First-principles data

Compound & Symmetry & Theory & Static permittivity \\
\hline
Li2AlInSe4 & No. 82 & r2SCAN+D4 & 7.6 \\